Sr2ErRuO6 in P21/c, (111) surface plane
functional: r2SCAN
γ_surf: 1.32 J/m2

NiRuCuZn3 in Amm2, (113) surface plane, ISPIN = 1
functional: r2SCAN
γ_surf: 1.72 J/m2